DFT results

PBEsol+DMFT run on Fe6Co in I4/mmm, (110) facet, slab thickness = 5.9 Å finished: largest screened d-shell local moment in the paramagnetic phase = 2.502 Bohr magnetons, maximum equal-time d-shell moment = 2.734 Bohr magnetons
DFT (LDA) run on Cd4HgS4Te in Cm, (010) surface, 6.3 Å film (remark: doubtful: it includes the strain energy of another functional's geometry) finished: E_surf = 0.50 J/m2